Calculated properties

Crystal, Symmetry, System, Theory, Coefficient of linear thermal expansion (CLTE) at room temperature from MD simulations using a universal machine-learning potential [ppm/°C]
YCuGe, P63/mmc, temperature: 2400, "PET-MAD, by classical dynamics at 300 K", 10.9
orthorhombic TaNiPt, Pbcm, temperature: 1600, "PET-MAD, by classical dynamics at 300 K", 9.8
monoclinic MnV2O7, C2, temperature: 800, "PET-OMat, by classical dynamics at 300 K", 5.4
hexagonal TiVB4, P6/mmm, temperature: 1600, "PET-MAD, by classical dynamics at 300 K", 11.4